DFT results

Task: estimate the VASP (mBJ) result for GaN (3C polytype, 32 µm layer, dopant conc. 2E+15 cm⁻³).
Answer: electrons' drift velocity at breakdown 1.05 10⁷ cm/s and holes' ionisation threshold 4.04 eV